Relaxed structures from a DFT study of the reaction O-AlEt2* + H2O → O-AlEt(OH)* + C2H6 (co-reactant's ligand exchange; following O-H* + AlEt3 → O-AlEt2* + C2H6; the grafted Al is bonded to two O of the surface) on hydroxylated monoclinic HfO2(001), with 7.6 bridging OH per nm²

They can include metastable forms, forms that only their symmetry keeps from distorting, and reference structures, such as a clean host or a free molecule. Many lattices were held, and may come from another functional. Learned potentials proposed many of the starting structures, and made any amorphous part.

A slab (1 Al, 4 C, 27 H, 32 Hf and 73 O atoms), relaxed in r2SCAN+rVV10 with the first 36 atoms held:
137
Lattice="10.179 0 0 0 10.3684 0 0 0 27.5" pbc="T T F"
H 3.292 1.962 6
H 8.381 1.962 6.001
H 3.289 7.146 6
H 8.379 7.145 6
O 3.831 1.323 6.473
O 8.92 1.324 6.473
O 3.829 6.508 6.472
O 8.919 6.507 6.472
H 0.565 0.193 6.641
H 5.654 0.192 6.641
H 0.564 5.377 6.64
H 5.653 5.374 6.643
O 4.339 3.886 6.775
O 9.429 3.885 6.775
O 4.34 9.07 6.774
O 9.429 9.07 6.774
O 1.188 0.791 7.1
O 6.277 0.791 7.099
O 1.187 5.975 7.099
O 6.276 5.973 7.1
Hf 2.993 4.966 7.691
Hf 8.083 4.966 7.691
Hf 2.994 10.15 7.691
Hf 8.083 10.15 7.691
Hf 5.069 2.406 7.925
Hf 10.158 2.406 7.924
Hf 5.069 7.59 7.924
Hf 10.158 7.59 7.924
O 1.733 3.438 8.218
O 6.823 3.437 8.218
O 1.733 8.621 8.218
O 6.823 8.621 8.218
O 3.591 1.225 9.029
O 8.681 1.225 9.029
O 3.592 6.409 9.028
O 8.681 6.409 9.028
O 4.035 3.887 9.304
O 9.12 3.885 9.306
O 4.036 9.073 9.306
O 9.123 9.071 9.305
O 0.811 1.649 9.83
O 5.902 1.646 9.832
O 0.81 6.832 9.828
O 5.904 6.829 9.828
Hf 2.466 2.769 10.194
Hf 7.553 2.774 10.198
Hf 2.463 7.956 10.191
Hf 7.551 7.961 10.198
Hf 9.79 0.216 10.647
Hf 4.698 5.401 10.646
Hf 4.701 0.217 10.657
Hf 9.782 5.4 10.65
O 1.298 4.263 10.925
O 6.384 4.259 10.944
O 1.308 9.459 10.921
O 6.39 9.451 10.943
O 3.125 1.325 11.605
O 8.215 1.326 11.603
O 3.132 6.512 11.585
O 8.209 6.513 11.608
O 3.617 3.834 11.859
O 8.7 3.836 11.869
O 3.623 9.023 11.863
O 8.711 9.023 11.859
O 0.354 0.892 12.523
O 5.45 0.906 12.534
O 0.353 6.078 12.507
O 5.454 6.094 12.515
Hf 2.052 4.949 12.79
Hf 7.138 4.946 12.814
Hf 2.046 10.123 12.804
Hf 7.17 10.16 12.814
Hf 4.266 2.39 13.27
Hf 9.365 2.381 13.279
Hf 4.294 7.585 13.25
Hf 9.36 7.573 13.258
O 0.882 8.632 13.55
O 0.846 3.516 13.603
O 5.925 3.512 13.621
O 5.964 8.707 13.604
O 2.738 6.453 14.135
O 2.668 1.277 14.18
O 7.779 1.292 14.197
O 7.769 6.468 14.203
O 3.156 3.949 14.412
O 8.25 3.956 14.427
O 3.172 9.13 14.424
O 8.291 9.162 14.427
O 10.064 1.771 15.225
O 5.022 6.941 15.23
O 10.106 6.856 15.182
O 4.925 1.773 15.269
Hf 6.729 2.744 15.527
Hf 1.648 2.784 15.501
Hf 1.684 7.887 15.463
Hf 6.759 8.032 15.468
Hf 3.658 0.225 15.8
Hf 3.771 5.393 15.763
Hf 8.84 5.373 15.776
Hf 8.81 0.229 15.913
O 0.463 9.454 16.156
O 0.467 4.401 16.321
O 5.576 4.39 16.341
O 5.487 9.604 16.277
O 7.326 1.274 16.719
O 2.403 6.446 16.674
H 6.124 10.246 16.677
O 2.296 1.318 16.757
H 1.097 5.021 16.753
O 7.516 6.519 16.79
H 6.167 4.939 16.886
H 0.989 9.793 16.894
O 2.914 3.847 16.956
O 8.013 3.829 16.978
O 2.827 9.027 16.986
O 7.945 9 16.952
H 3.437 3.188 17.42
H 8.555 3.177 17.438
H 3.339 8.4 17.509
H 0.742 1.18 17.666
O 9.94 1.094 17.82
H 4.971 7.304 17.896
H 0.389 7.136 18.018
Al 8.015 7.666 18.15
H 9.797 0.75 18.709
C 9.817 7.206 18.818
H 5.389 5.919 18.897
C 5.233 7.004 18.922
H 9.526 5.044 19.065
C 6.488 7.742 19.415
H 0.006 8.038 19.442
H 4.342 7.179 19.539
C 9.857 5.912 19.649
H 6.235 8.8 19.581
H 0.681 5.678 20.022
H 6.758 7.355 20.407
H 9.19 5.972 20.515

A slab (1 Al, 4 C, 27 H, 32 Hf and 73 O atoms), relaxed in r2SCAN+rVV10 with the first 36 atoms held:
137
Lattice="10.179 0 0 0 10.3684 0 0 0 27.5" pbc="T T F"
H 3.292 1.962 6
H 8.381 1.962 6.001
H 3.289 7.146 6
H 8.379 7.145 6
O 3.831 1.323 6.473
O 8.92 1.324 6.473
O 3.829 6.508 6.472
O 8.919 6.507 6.472
H 0.565 0.193 6.641
H 5.654 0.192 6.641
H 0.564 5.377 6.64
H 5.653 5.374 6.643
O 4.339 3.886 6.775
O 9.429 3.885 6.775
O 4.34 9.07 6.774
O 9.429 9.07 6.774
O 1.188 0.791 7.1
O 6.277 0.791 7.099
O 1.187 5.975 7.099
O 6.276 5.973 7.1
Hf 2.993 4.966 7.691
Hf 8.083 4.966 7.691
Hf 2.994 10.15 7.691
Hf 8.083 10.15 7.691
Hf 5.069 2.406 7.925
Hf 10.158 2.406 7.924
Hf 5.069 7.59 7.924
Hf 10.158 7.59 7.924
O 1.733 3.438 8.218
O 6.823 3.437 8.218
O 1.733 8.621 8.218
O 6.823 8.621 8.218
O 3.591 1.225 9.029
O 8.681 1.225 9.029
O 3.592 6.409 9.028
O 8.681 6.409 9.028
O 4.034 3.887 9.303
O 9.122 3.887 9.306
O 4.031 9.071 9.308
O 9.128 9.073 9.301
O 0.813 1.648 9.833
O 5.898 1.652 9.831
O 0.809 6.832 9.833
O 5.902 6.833 9.828
Hf 2.465 2.774 10.196
Hf 7.554 2.771 10.195
Hf 2.459 7.961 10.198
Hf 7.556 7.958 10.191
Hf 4.696 5.403 10.647
Hf 4.693 0.22 10.65
Hf 9.797 0.213 10.654
Hf 9.784 5.397 10.65
O 1.296 4.261 10.934
O 6.389 4.265 10.931
O 1.307 9.453 10.945
O 6.395 9.462 10.915
O 3.123 1.33 11.604
O 8.219 1.323 11.602
O 3.123 6.515 11.596
O 8.216 6.511 11.598
O 8.717 9.016 11.845
O 3.618 3.841 11.857
O 8.701 3.83 11.869
O 3.619 9.029 11.874
O 0.353 0.888 12.544
O 5.448 0.904 12.517
O 0.355 6.075 12.522
O 5.445 6.088 12.51
Hf 2.052 4.943 12.806
Hf 7.141 4.953 12.797
Hf 2.07 10.14 12.835
Hf 7.149 10.145 12.781
Hf 4.276 2.395 13.266
Hf 9.358 2.38 13.28
Hf 4.258 7.573 13.258
Hf 9.394 7.586 13.252
O 5.965 8.659 13.546
O 0.838 3.499 13.605
O 5.945 3.52 13.61
O 0.89 8.667 13.599
O 2.703 1.293 14.185
O 7.754 1.278 14.188
O 2.693 6.465 14.162
O 7.813 6.456 14.178
O 3.152 3.949 14.405
O 8.262 3.962 14.432
O 8.273 9.148 14.372
O 3.188 9.15 14.472
O 4.985 1.779 15.22
O 5.026 6.882 15.194
O 10.09 6.941 15.24
O 10.008 1.781 15.273
Hf 6.761 7.956 15.396
Hf 1.631 2.75 15.512
Hf 6.753 2.776 15.51
Hf 1.675 7.979 15.545
Hf 8.756 0.181 15.818
Hf 3.735 5.388 15.763
Hf 8.868 5.389 15.778
Hf 3.731 0.275 15.88
O 5.526 9.477 16.166
O 0.484 4.417 16.309
O 5.558 4.382 16.335
O 0.446 9.62 16.258
H 1.067 10.306 16.621
O 2.213 1.254 16.693
O 2.422 6.494 16.702
O 7.39 1.313 16.764
H 1.106 5.016 16.777
H 6.163 4.957 16.839
O 7.482 6.496 16.763
H 6.144 9.935 16.759
O 2.914 3.805 16.942
O 7.947 8.978 16.891
O 8.007 3.873 16.984
O 2.879 9.055 17.036
H 3.458 3.174 17.427
H 8.52 3.218 17.466
H 3.402 8.367 17.462
H 5.772 1.194 17.73
O 4.791 1.122 17.832
H 0.256 6.706 18.022
Al 7.996 7.659 18.107
H 4.608 0.688 18.674
H 5.569 8.056 18.743
C 9.75 7.08 18.8
H 0.549 9.032 18.953
C 6.468 7.838 19.347
H 9.585 6.211 19.457
H 6.108 5.688 19.564
C 0.315 8.172 19.588
H 1.265 7.816 20.004
H 6.581 8.71 20.009
C 6.22 6.581 20.192
H 9.891 8.539 20.427
H 5.321 6.645 20.817
H 7.064 6.383 20.861

A slab (1 Al, 4 C, 27 H, 32 Hf and 73 O atoms), relaxed in r2SCAN+rVV10 with the first 36 atoms held:
137
Lattice="10.179 0 0 0 10.3684 0 0 0 27.5" pbc="T T F"
H 3.292 1.962 6
H 8.381 1.962 6.001
H 3.289 7.146 6
H 8.379 7.145 6
O 3.831 1.323 6.473
O 8.92 1.324 6.473
O 3.829 6.508 6.472
O 8.919 6.507 6.472
H 0.565 0.193 6.641
H 5.654 0.192 6.641
H 0.564 5.377 6.64
H 5.653 5.374 6.643
O 4.339 3.886 6.775
O 9.429 3.885 6.775
O 4.34 9.07 6.774
O 9.429 9.07 6.774
O 1.188 0.791 7.1
O 6.277 0.791 7.099
O 1.187 5.975 7.099
O 6.276 5.973 7.1
Hf 2.993 4.966 7.691
Hf 8.083 4.966 7.691
Hf 2.994 10.15 7.691
Hf 8.083 10.15 7.691
Hf 5.069 2.406 7.925
Hf 10.158 2.406 7.924
Hf 5.069 7.59 7.924
Hf 10.158 7.59 7.924
O 1.733 3.438 8.218
O 6.823 3.437 8.218
O 1.733 8.621 8.218
O 6.823 8.621 8.218
O 3.591 1.225 9.029
O 8.681 1.225 9.029
O 3.592 6.409 9.028
O 8.681 6.409 9.028
O 4.034 3.886 9.304
O 9.122 3.887 9.306
O 4.031 9.071 9.308
O 9.128 9.073 9.301
O 0.813 1.648 9.833
O 5.898 1.651 9.831
O 0.809 6.832 9.834
O 5.903 6.832 9.827
Hf 2.465 2.774 10.197
Hf 7.554 2.77 10.195
Hf 2.459 7.961 10.198
Hf 7.556 7.957 10.191
Hf 4.696 5.403 10.647
Hf 4.693 0.22 10.65
Hf 9.797 0.213 10.654
Hf 9.785 5.396 10.651
O 1.296 4.261 10.936
O 6.388 4.264 10.931
O 1.306 9.453 10.945
O 6.394 9.461 10.915
O 3.122 1.329 11.604
O 8.219 1.323 11.602
O 3.123 6.515 11.596
O 8.217 6.511 11.597
O 8.716 9.016 11.845
O 3.619 3.84 11.859
O 8.701 3.829 11.869
O 3.619 9.029 11.874
O 0.353 0.887 12.545
O 5.448 0.904 12.516
O 0.355 6.073 12.523
O 5.447 6.088 12.508
Hf 2.052 4.943 12.809
Hf 7.14 4.951 12.797
Hf 2.069 10.14 12.836
Hf 7.148 10.145 12.78
Hf 4.275 2.394 13.267
Hf 9.359 2.38 13.281
Hf 4.258 7.572 13.257
Hf 9.393 7.584 13.251
O 5.963 8.661 13.547
O 0.839 3.498 13.607
O 5.945 3.518 13.609
O 0.888 8.667 13.599
O 2.701 1.293 14.187
O 7.755 1.277 14.188
O 2.694 6.465 14.163
O 7.811 6.453 14.177
O 3.153 3.951 14.411
O 8.261 3.959 14.431
O 8.272 9.147 14.373
O 3.187 9.15 14.472
O 4.986 1.772 15.218
O 5.026 6.879 15.188
O 10.086 6.941 15.238
O 10.007 1.781 15.276
Hf 6.762 7.954 15.395
Hf 1.631 2.751 15.516
Hf 6.753 2.774 15.508
Hf 1.671 7.978 15.543
Hf 8.755 0.179 15.819
Hf 3.734 5.391 15.772
Hf 8.869 5.387 15.776
Hf 3.729 0.272 15.882
O 5.523 9.469 16.175
O 0.485 4.421 16.31
O 5.56 4.377 16.329
O 0.441 9.62 16.259
H 1.064 10.304 16.622
O 2.214 1.254 16.695
O 2.4 6.484 16.697
O 7.389 1.31 16.765
H 1.111 5.034 16.756
H 6.157 4.952 16.842
O 7.488 6.494 16.764
H 6.143 9.928 16.764
O 2.917 3.805 16.949
O 7.944 8.973 16.893
O 8.009 3.869 16.984
O 2.87 9.052 17.034
H 3.467 3.168 17.419
H 8.528 3.211 17.455
H 3.375 8.378 17.501
H 5.776 1.197 17.728
O 4.793 1.132 17.829
H 4.96 7.278 17.872
H 0.29 6.74 18.033
Al 8.003 7.65 18.108
H 4.601 0.721 18.68
C 9.765 7.099 18.799
C 5.224 7.055 18.917
H 5.396 5.973 18.965
H 0.546 9.059 18.961
C 6.469 7.841 19.357
H 6.211 8.91 19.435
H 9.607 6.229 19.457
H 4.33 7.257 19.52
C 0.294 8.207 19.6
H 1.228 7.863 20.058
H 6.734 7.543 20.38
H 9.837 8.583 20.411

A slab (1 Al, 2 C, 21 H, 32 Hf and 73 O atoms), relaxed in r2SCAN+rVV10 with the first 36 atoms held:
129
Lattice="10.179 0 0 0 10.3684 0 0 0 27.5" pbc="T T F"
H 3.292 1.962 6
H 8.381 1.962 6.001
H 3.289 7.146 6
H 8.379 7.145 6
O 3.831 1.323 6.473
O 8.92 1.324 6.473
O 3.829 6.508 6.472
O 8.919 6.507 6.472
H 0.565 0.193 6.641
H 5.654 0.192 6.641
H 0.564 5.377 6.64
H 5.653 5.374 6.643
O 4.339 3.886 6.775
O 9.429 3.885 6.775
O 4.34 9.07 6.774
O 9.429 9.07 6.774
O 1.188 0.791 7.1
O 6.277 0.791 7.099
O 1.187 5.975 7.099
O 6.276 5.973 7.1
Hf 2.993 4.966 7.691
Hf 8.083 4.966 7.691
Hf 2.994 10.15 7.691
Hf 8.083 10.15 7.691
Hf 5.069 2.406 7.925
Hf 10.158 2.406 7.924
Hf 5.069 7.59 7.924
Hf 10.158 7.59 7.924
O 1.733 3.438 8.218
O 6.823 3.437 8.218
O 1.733 8.621 8.218
O 6.823 8.621 8.218
O 3.591 1.225 9.029
O 8.681 1.225 9.029
O 3.592 6.409 9.028
O 8.681 6.409 9.028
O 4.037 3.889 9.308
O 9.119 3.886 9.312
O 4.034 9.071 9.301
O 9.124 9.071 9.299
O 0.813 1.649 9.826
O 5.9 1.65 9.829
O 0.809 6.83 9.83
O 5.905 6.828 9.833
Hf 2.465 2.772 10.193
Hf 7.548 2.777 10.202
Hf 2.463 7.954 10.189
Hf 7.556 7.958 10.196
Hf 4.692 0.219 10.646
Hf 9.786 0.218 10.645
Hf 4.708 5.398 10.657
Hf 9.784 5.399 10.653
O 1.3 4.264 10.929
O 1.3 9.452 10.921
O 6.384 9.45 10.926
O 6.394 4.262 10.961
O 3.126 1.329 11.591
O 8.211 1.33 11.598
O 3.132 6.508 11.595
O 8.21 6.511 11.617
O 8.706 9.021 11.841
O 3.625 3.837 11.866
O 8.709 3.84 11.887
O 3.613 9.02 11.852
O 0.348 0.899 12.517
O 5.448 0.909 12.516
O 0.361 6.078 12.511
O 5.454 6.083 12.54
Hf 2.047 4.934 12.802
Hf 7.159 4.951 12.848
Hf 2.047 10.137 12.792
Hf 7.153 10.153 12.782
Hf 4.257 7.57 13.246
Hf 4.296 2.404 13.267
Hf 9.363 2.392 13.286
Hf 9.367 7.568 13.257
O 0.875 3.468 13.587
O 5.973 3.498 13.627
O 0.848 8.693 13.587
O 5.92 8.709 13.588
O 2.719 1.275 14.151
O 7.781 1.28 14.178
O 2.687 6.457 14.158
O 7.778 6.472 14.238
O 3.172 3.944 14.421
O 3.156 9.128 14.407
O 8.246 9.144 14.369
O 8.294 3.966 14.484
O 10.087 1.709 15.242
O 10.094 6.923 15.167
O 4.956 6.956 15.238
O 5 1.759 15.256
Hf 6.713 8.004 15.439
Hf 1.67 2.724 15.497
Hf 6.781 2.759 15.542
Hf 1.666 7.95 15.499
Hf 3.742 0.212 15.764
Hf 8.815 0.158 15.798
Hf 3.709 5.4 15.777
Hf 8.86 5.445 15.898
O 0.47 4.339 16.232
O 5.527 4.389 16.303
O 0.492 9.573 16.314
O 5.569 9.606 16.306
O 2.39 1.273 16.701
O 7.483 1.271 16.727
O 2.345 6.478 16.712
H 1.119 10.204 16.734
H 6.205 10.229 16.728
H 1.066 4.884 16.779
H 6.128 4.999 16.78
O 7.282 6.502 16.796
O 8.053 8.899 16.883
O 2.87 3.842 16.972
O 7.951 3.868 17.021
O 2.931 9.018 16.955
H 3.405 3.199 17.447
H 3.466 8.371 17.422
H 8.44 3.247 17.569
O 9.566 6.417 17.796
H 0.324 6.555 17.979
Al 8.172 7.531 18.004
H 5.413 8.193 19.226
H 6.364 9.668 19.334
C 7.503 7.859 19.801
C 6.208 8.688 19.798
H 7.335 6.9 20.311
H 8.263 8.37 20.408
H 5.814 8.864 20.805

A slab (1 Al, 2 C, 21 H, 32 Hf and 73 O atoms), relaxed in r2SCAN+rVV10 with the first 36 atoms held:
129
Lattice="10.179 0 0 0 10.3684 0 0 0 27.5" pbc="T T F"
H 3.292 1.962 6
H 8.381 1.962 6.001
H 3.289 7.146 6
H 8.379 7.145 6
O 3.831 1.323 6.473
O 8.92 1.324 6.473
O 3.829 6.508 6.472
O 8.919 6.507 6.472
H 0.565 0.193 6.641
H 5.654 0.192 6.641
H 0.564 5.377 6.64
H 5.653 5.374 6.643
O 4.339 3.886 6.775
O 9.429 3.885 6.775
O 4.34 9.07 6.774
O 9.429 9.07 6.774
O 1.188 0.791 7.1
O 6.277 0.791 7.099
O 1.187 5.975 7.099
O 6.276 5.973 7.1
Hf 2.993 4.966 7.691
Hf 8.083 4.966 7.691
Hf 2.994 10.15 7.691
Hf 8.083 10.15 7.691
Hf 5.069 2.406 7.925
Hf 10.158 2.406 7.924
Hf 5.069 7.59 7.924
Hf 10.158 7.59 7.924
O 1.733 3.438 8.218
O 6.823 3.437 8.218
O 1.733 8.621 8.218
O 6.823 8.621 8.218
O 3.591 1.225 9.029
O 8.681 1.225 9.029
O 3.592 6.409 9.028
O 8.681 6.409 9.028
O 4.037 3.889 9.308
O 9.119 3.886 9.312
O 4.034 9.071 9.301
O 9.124 9.071 9.299
O 0.813 1.649 9.826
O 5.9 1.651 9.83
O 0.809 6.83 9.83
O 5.904 6.829 9.834
Hf 2.465 2.771 10.194
Hf 7.548 2.777 10.202
Hf 2.463 7.954 10.189
Hf 7.556 7.959 10.196
Hf 4.692 0.219 10.646
Hf 9.786 0.218 10.645
Hf 4.708 5.398 10.657
Hf 9.784 5.399 10.653
O 1.3 4.264 10.929
O 1.299 9.452 10.922
O 6.386 9.451 10.925
O 6.394 4.263 10.959
O 3.126 1.329 11.591
O 8.211 1.33 11.598
O 3.133 6.509 11.595
O 8.211 6.511 11.616
O 8.707 9.022 11.842
O 3.625 3.837 11.866
O 8.709 3.84 11.887
O 3.613 9.02 11.851
O 0.348 0.899 12.518
O 5.447 0.907 12.517
O 0.361 6.078 12.511
O 5.453 6.081 12.54
Hf 2.047 4.934 12.803
Hf 7.16 4.951 12.847
Hf 2.047 10.137 12.792
Hf 7.153 10.153 12.783
Hf 4.257 7.57 13.245
Hf 4.297 2.404 13.267
Hf 9.364 2.391 13.286
Hf 9.368 7.568 13.257
O 0.875 3.468 13.588
O 5.975 3.496 13.625
O 0.849 8.694 13.589
O 5.923 8.706 13.585
O 2.719 1.276 14.151
O 7.782 1.28 14.179
O 2.688 6.457 14.158
O 7.78 6.472 14.234
O 3.172 3.944 14.42
O 3.156 9.128 14.405
O 8.246 9.145 14.372
O 8.295 3.967 14.482
O 10.087 1.709 15.245
O 10.095 6.924 15.168
O 4.954 6.959 15.239
O 4.998 1.763 15.257
Hf 6.712 8.004 15.438
Hf 1.67 2.724 15.498
Hf 6.782 2.759 15.541
Hf 1.669 7.949 15.5
Hf 3.743 0.213 15.761
Hf 8.817 0.155 15.8
Hf 3.71 5.398 15.777
Hf 8.863 5.443 15.895
O 0.474 4.344 16.231
O 5.531 4.392 16.3
O 0.495 9.573 16.317
O 5.575 9.618 16.296
O 2.389 1.271 16.701
O 7.479 1.267 16.726
O 2.339 6.471 16.71
H 1.122 10.207 16.732
H 6.213 10.253 16.699
H 1.073 4.902 16.766
H 6.133 5.009 16.766
O 7.28 6.496 16.787
O 8.051 8.896 16.888
O 2.876 3.838 16.97
O 7.956 3.865 17.018
O 2.94 9.013 16.952
H 3.411 3.194 17.443
H 3.48 8.38 17.432
H 8.446 3.248 17.568
O 9.561 6.42 17.801
H 0.317 6.559 17.986
Al 8.158 7.522 18.003
H 5.326 7.394 19.113
H 5.769 9.1 19.085
C 5.897 8.167 19.645
C 7.382 7.781 19.768
H 7.912 8.558 20.334
H 7.479 6.867 20.368
H 5.412 8.303 20.617

A slab (1 Al, 2 C, 21 H, 32 Hf and 73 O atoms), relaxed in r2SCAN+rVV10 with the first 36 atoms held:
129
Lattice="10.179 0 0 0 10.3684 0 0 0 27.5" pbc="T T F"
H 3.292 1.962 6
H 8.381 1.962 6.001
H 3.289 7.146 6
H 8.379 7.145 6
O 3.831 1.323 6.473
O 8.92 1.324 6.473
O 3.829 6.508 6.472
O 8.919 6.507 6.472
H 0.565 0.193 6.641
H 5.654 0.192 6.641
H 0.564 5.377 6.64
H 5.653 5.374 6.643
O 4.339 3.886 6.775
O 9.429 3.885 6.775
O 4.34 9.07 6.774
O 9.429 9.07 6.774
O 1.188 0.791 7.1
O 6.277 0.791 7.099
O 1.187 5.975 7.099
O 6.276 5.973 7.1
Hf 2.993 4.966 7.691
Hf 8.083 4.966 7.691
Hf 2.994 10.15 7.691
Hf 8.083 10.15 7.691
Hf 5.069 2.406 7.925
Hf 10.158 2.406 7.924
Hf 5.069 7.59 7.924
Hf 10.158 7.59 7.924
O 1.733 3.438 8.218
O 6.823 3.437 8.218
O 1.733 8.621 8.218
O 6.823 8.621 8.218
O 3.591 1.225 9.029
O 8.681 1.225 9.029
O 3.592 6.409 9.028
O 8.681 6.409 9.028
O 4.037 3.888 9.308
O 9.119 3.886 9.312
O 4.034 9.071 9.302
O 9.124 9.07 9.3
O 0.813 1.649 9.826
O 5.901 1.649 9.829
O 0.809 6.829 9.83
O 5.905 6.828 9.833
Hf 2.465 2.771 10.194
Hf 7.548 2.777 10.202
Hf 2.463 7.954 10.189
Hf 7.556 7.958 10.196
Hf 4.692 0.219 10.646
Hf 9.786 0.218 10.645
Hf 4.708 5.398 10.658
Hf 9.784 5.399 10.653
O 1.299 4.263 10.93
O 6.384 9.449 10.927
O 1.299 9.451 10.922
O 6.393 4.261 10.961
O 3.126 1.329 11.591
O 8.211 1.33 11.598
O 3.132 6.508 11.595
O 8.21 6.511 11.617
O 8.706 9.022 11.843
O 3.625 3.837 11.867
O 8.709 3.84 11.888
O 3.612 9.021 11.852
O 0.349 0.901 12.516
O 5.448 0.91 12.515
O 0.362 6.08 12.51
O 5.454 6.084 12.539
Hf 2.047 4.933 12.803
Hf 7.159 4.951 12.848
Hf 2.047 10.137 12.792
Hf 7.152 10.153 12.784
Hf 4.257 7.57 13.246
Hf 4.296 2.404 13.267
Hf 9.363 2.391 13.286
Hf 9.367 7.567 13.257
O 0.873 3.469 13.589
O 5.972 3.5 13.629
O 0.846 8.695 13.589
O 5.918 8.713 13.592
O 2.72 1.275 14.151
O 7.781 1.28 14.179
O 2.687 6.456 14.157
O 7.777 6.473 14.235
O 3.171 3.942 14.421
O 3.155 9.127 14.407
O 8.244 9.144 14.374
O 8.294 3.966 14.485
O 10.089 1.703 15.24
O 10.095 6.92 15.165
O 4.954 6.957 15.237
O 5.002 1.756 15.256
Hf 6.711 8.004 15.44
Hf 1.669 2.722 15.498
Hf 6.781 2.76 15.543
Hf 1.665 7.95 15.498
Hf 3.743 0.211 15.764
Hf 8.816 0.156 15.801
Hf 3.707 5.399 15.776
Hf 8.86 5.445 15.897
O 0.466 4.333 16.237
O 5.523 4.388 16.306
O 0.491 9.57 16.319
O 5.568 9.605 16.319
O 2.391 1.272 16.702
O 7.485 1.273 16.727
O 2.343 6.477 16.711
H 1.118 10.2 16.738
H 6.206 10.232 16.73
H 1.06 4.872 16.793
H 6.125 5 16.777
O 7.276 6.498 16.786
O 8.048 8.899 16.894
O 2.869 3.842 16.973
O 7.947 3.871 17.022
O 2.93 9.016 16.954
H 3.409 3.201 17.444
H 3.464 8.364 17.417
H 8.431 3.256 17.58
O 9.558 6.42 17.793
H 0.314 6.562 17.978
Al 8.153 7.524 18.004
C 7.451 7.679 19.81
H 6.483 8.199 19.757
H 6.644 5.642 19.879
H 8.079 8.324 20.44
C 7.272 6.308 20.481
H 8.233 5.8 20.608
H 6.81 6.379 21.472

A slab (1 Al, 2 C, 21 H, 32 Hf and 73 O atoms), relaxed in r2SCAN+rVV10 with the first 36 atoms held:
129
Lattice="10.179 0 0 0 10.3684 0 0 0 27.5" pbc="T T F"
H 3.292 1.962 6
H 8.381 1.962 6.001
H 3.289 7.146 6
H 8.379 7.145 6
O 3.831 1.323 6.473
O 8.92 1.324 6.473
O 3.829 6.508 6.472
O 8.919 6.507 6.472
H 0.565 0.193 6.641
H 5.654 0.192 6.641
H 0.564 5.377 6.64
H 5.653 5.374 6.643
O 4.339 3.886 6.775
O 9.429 3.885 6.775
O 4.34 9.07 6.774
O 9.429 9.07 6.774
O 1.188 0.791 7.1
O 6.277 0.791 7.099
O 1.187 5.975 7.099
O 6.276 5.973 7.1
Hf 2.993 4.966 7.691
Hf 8.083 4.966 7.691
Hf 2.994 10.15 7.691
Hf 8.083 10.15 7.691
Hf 5.069 2.406 7.925
Hf 10.158 2.406 7.924
Hf 5.069 7.59 7.924
Hf 10.158 7.59 7.924
O 1.733 3.438 8.218
O 6.823 3.437 8.218
O 1.733 8.621 8.218
O 6.823 8.621 8.218
O 3.591 1.225 9.029
O 8.681 1.225 9.029
O 3.592 6.409 9.028
O 8.681 6.409 9.028
O 4.037 3.889 9.308
O 9.119 3.886 9.312
O 4.034 9.071 9.302
O 9.124 9.07 9.299
O 0.813 1.649 9.826
O 5.9 1.651 9.83
O 0.809 6.83 9.831
O 5.904 6.829 9.834
Hf 2.465 2.771 10.194
Hf 7.549 2.777 10.202
Hf 2.464 7.954 10.189
Hf 7.556 7.958 10.196
Hf 4.692 0.218 10.646
Hf 9.786 0.218 10.645
Hf 4.708 5.397 10.658
Hf 9.785 5.399 10.653
O 1.3 4.264 10.929
O 1.299 9.452 10.922
O 6.385 9.451 10.926
O 6.394 4.262 10.96
O 3.127 1.329 11.591
O 8.211 1.33 11.598
O 3.132 6.508 11.595
O 8.211 6.51 11.617
O 8.707 9.021 11.842
O 3.625 3.837 11.866
O 8.709 3.839 11.887
O 3.613 9.02 11.851
O 0.348 0.898 12.517
O 5.447 0.906 12.517
O 0.362 6.078 12.511
O 5.453 6.081 12.541
Hf 2.047 4.933 12.804
Hf 7.16 4.951 12.847
Hf 2.047 10.137 12.792
Hf 7.153 10.153 12.783
Hf 4.257 7.57 13.245
Hf 4.296 2.404 13.266
Hf 9.363 2.391 13.286
Hf 9.368 7.568 13.258
O 0.874 3.468 13.588
O 5.975 3.496 13.625
O 0.848 8.694 13.589
O 5.922 8.706 13.586
O 2.719 1.275 14.151
O 7.782 1.28 14.179
O 2.687 6.456 14.159
O 7.779 6.471 14.236
O 3.171 3.944 14.421
O 3.156 9.128 14.406
O 8.246 9.144 14.372
O 8.295 3.966 14.482
O 10.087 1.707 15.245
O 10.095 6.924 15.168
O 4.954 6.96 15.241
O 4.999 1.762 15.256
Hf 6.712 8.004 15.44
Hf 1.67 2.723 15.498
Hf 6.781 2.759 15.541
Hf 1.669 7.95 15.5
Hf 3.744 0.212 15.762
Hf 8.817 0.155 15.8
Hf 3.708 5.4 15.778
Hf 8.862 5.444 15.895
O 0.472 4.34 16.233
O 5.528 4.39 16.301
O 0.495 9.573 16.318
O 5.577 9.617 16.298
O 2.391 1.272 16.702
O 7.477 1.266 16.725
O 2.342 6.476 16.713
H 1.122 10.208 16.731
H 6.216 10.254 16.699
H 1.068 4.887 16.779
H 6.13 5.007 16.767
O 7.28 6.496 16.788
O 8.053 8.895 16.888
O 2.873 3.84 16.972
O 7.953 3.865 17.018
O 2.941 9.015 16.954
H 3.411 3.197 17.442
H 3.477 8.377 17.432
H 8.445 3.247 17.567
O 9.564 6.419 17.799
H 0.322 6.564 17.973
Al 8.161 7.522 18.004
H 5.717 9.02 19.1
H 5.344 7.297 19.156
C 5.892 8.1 19.669
C 7.394 7.778 19.773
H 7.901 8.584 20.318
H 7.537 6.878 20.384
H 5.417 8.229 20.647
